First-principles data

r2SCAN+rVV10 run on clean (10-10) surface of wurtzite ZnO, C atom (bonded to 3 H and C) of intact adsorbed EtSH, surface concentration Γ = 0.75 nm⁻² (remark: at best metastable, as a reacted form is lower) finished: d_min(C–H) = 1.09 Å, max. C-H bond distance = 1.10 Å, carbon–carbon bond length = 1.51 Å, height above the topmost non-hydrogen atom of the adsorbate-free surface = 2.7 Å
rev-vdW-DF2 run on bare rutile SnO2(110), ordered monolayer of the thiol C11H24OS (R-SH → RS* + H*, R = 11-hydroxyundecyl, H* on a surface anion), 2.33 molecules per nm², 1 per cell (remark: this kind of calculation missed its lab check; sensitive to the slab's thickness; such tilts were far too large) finished: cant angle of the chains from the surface normal = 67 degrees
r2SCAN run on WSi2 (space group I4/mmm), bound S–vacancy pair, with the vacancy on the Si site,, S adjacent to 5 W and 9 Si (remark: rough, from a coarse k-mesh) finished: Ω_rel = 0.9 Å³
r2SCAN run on YPtGe2 (space group Immm), r2SCAN structure, axes a < b < c finished: average carrier speed at the Fermi level = 6.19 ×10⁵ m/s
RPBE + transition-state theory with a kT/h prefactor run on intact Al–O bond near the interface between Al2O3 and 4H-SiC(0001), 1.3 Å into the amorphous Al2O3 from interface 1, the Si face, (0001), of 4H-SiC against Al2O3, total charge 0, reaction: among the atoms of Al-O + HF, a step that breaks O-H and forms O-H (remark: one path at one site in one model; a more direct path may be much lower; not checked against measurements) finished: lg(kf/s⁻¹), ZPE-corrected, at 125 °C = 0.4, lg(kf/s⁻¹), ZPE-corrected, at 400 °C = 5.7, zero-point-corrected log10 of the reverse reaction rate in s⁻¹ at 125 °C = 5.0, zero-point-corrected log10 of the reverse reaction rate in s⁻¹ at 400 °C = 8.5
r2SCAN+rVV10//rev-vdW-DF2 run on CH2OH adsorbed on the Rh(111) surface with 1.9 preadsorbed acetylacetonate ligands per nm², 1.57 nm² cell, acac: acetylacetonate (remark: the same calculation in rev-vdW-DF2 missed its lab check on clean surfaces; the slab's lower magnetic state isn't used) finished: ΔEf (vs. CH4(g), H2O(g), H2(g)) = 0.78 eV
HSE06 on r2SCAN geometries run on amorphous In-Ga-Zn oxide (In:Ga:Zn = 2:3:1), Zn atom (bonded to 4 O; 2.87 Å from the defect) at an O vacancy (charge 0; the missing O was bonded to 2 In and 1 Ga; nearest metals Ga at 1.5 Å, In at 2.4 Å, In at 2.5 Å, Zn at 2.9 Å and Ga at 2.9 Å) (remark: such values missed their lab check; a learned potential made the glass) finished: QCC C_Q for Zn-67 = 17.3 MHz
optB86b-vdW on r2SCAN geometries run on Ta2N (space group P-31m), vacancy-assisted Cr migration, on the Ta sublattice, in a pair with one Ta vacancy (remark: not checked against measurements) finished: Eb(solute–vacancy), with Eb > 0 for attraction = 0.34 eV
HSE06 run on monoclinic ZrO2 (space group P2_1/c), Al_{Zr}-V_{O}, charge 0, spin 1/2, on the O site with 3 Zr at a mean 2.09 Å, about C1 symmetry, nucleus: Al with 5 O at 1.84 to 2.02 Å, part of the defect, 4.39 Å from the atom with the most spin finished: quadrupole coupling constant CQ(²⁷Al) = 8.98 MHz, quadrupole asymmetry parameter = 0.16, local spin population from Voronoi analysis = 0.047 electrons, integrated s spin density inside the atomic PAW sphere = 0.002 electrons, integrated p spin density inside the atomic PAW sphere = 0.003 electrons, d-orbital spin population in the atom's PAW sphere = 0.001 electrons
rev-vdW-DF2 run on adsorbed SiH3 on Mo(110) with preadsorbed I at 6.2 atoms/nm², in-plane cell area 1.12 nm² (remark: an adsorbed state may be short-lived) finished: total net Bader charge summed over the adsorbate atoms = -0.34 e, adsorption-induced work function change = 0.05 eV, maximum harmonic vibrational wavenumber of the adsorbate = 2103 cm⁻¹
PBEsol ΔSCF on r2SCAN+rVV10 geometries run on Si(100)-2×1 surface saturated with H–Si–Si–OH dimers, all oriented the same way within a row, O atom (in a molecule with no bond to the surface; bonded to S; accepting an H bond from O; one of 2 alike) of intact adsorbed MeSO3H, surface concentration Γ = 0.85 nm⁻² (remark: its lab check passed, but had no case like this; the surface is metastable, as it has a lower form; at best metastable, as a reacted form is lower) finished: O 1s core-level binding energy (CLBE, from the surface's pre-adsorption vacuum level, aligned to one measured peak) = 537.21 eV
LC-ωPBE-D3(BJ)/SMD//B3LYP-D4 run on H3PO4-mediated hydrolytic Ge–Ge scission of GeH(OH)2-GeH3, a cluster model for germanium, in water, with 3 extra water molecules treated explicitly, 1 mol L⁻¹ etchant, direct pathway involving no adduct (remark: this method missed its lab check; ωB97M-V's barriers for Ge and SiGe are far above those from measured etch rates) finished: free energy of activation ΔG_act (25 °C, max. rise from reactants or any prior minimum) = 164.4 kJ mol⁻¹, lg(k/s⁻¹) per bond from Eyring theory at 25 °C and c(etchant) = 1 mol/L = -16.0
RPBE on rescaled r2SCAN geometries run on Ta (space group Im-3m), interstitial N, most stable site, N next to 6 Ta, N taken from N2 gas (remark: the same calculation in r2SCAN missed its lab check on heats of solution) finished: heat of solution without zero-point correction = -2.18 eV, E_sol incl. r2SCAN ZPE = -2.15 eV
LDA on rescaled PBEsol geometries run on Co (space group Fm-3m), densely packed step exposing a triangular microfacet (step B) on the (111) facet, obtained from the unreconstructed stepped (553) surface with single-layer steps and 9.2 Å terraces (remark: such dipoles came out smaller than the few measured ones) finished: step dipole per period along the edge (positive values lower the work function) = 0.194 D
PBEsol on r2SCAN geometries run on O-modified TiN(100) (5.6 O nm⁻² added to the bare surface), recoil ejection of TiO2 from the surface, collective kick of the TiO2 unit (shared ligands in) along the surface normal, outward, 2 Ti–N and 2 O–Ti bonds to the surface, Ti at −1.04 Å relative to the highest atom, 0.71 nm² cell, 0 K (remark: not checked against measurements) finished: energy to remove a neutral TiO2 fragment to infinity without any relaxation = 11.74 eV
r2SCAN run on amorphous oxide with a metal composition of In:Ga:Zn = 10:1:1, In atom (bonded to 6 O; 3.92 Å from the defect) at interstitial H (charge -1; as H on metal; nearest metals Zn at 1.9 Å, Ga at 2.0 Å, In at 2.1 Å, In at 3.1 Å and In at 3.1 Å) (remark: such values missed their lab check, which had only other elements; a learned potential made the glass; usually not the lowest form at this charge) finished: ¹¹⁵In quadrupolar coupling constant C_Q = -151 MHz, η (EFG) = 0.29